crystal, case, method, remark, ground-state q_Bader(Zr) [e], q_Bader(Zr) with the core hole (hole charge included) [e]
hydroxylated (-111) surface of monoclinic ZrO2 with 4.5 bridging OH groups per nm², "surface Zr atom (bonded to 6 O, and to O of the adsorbate; 1.6 Å below the adsorbate-free surface's top heavy atom) beside intact adsorbed CO2, coverage 0.75 per nm²", r2SCAN on r2SCAN+rVV10 geometries, a bond of the surface opens, 2.65, 2.71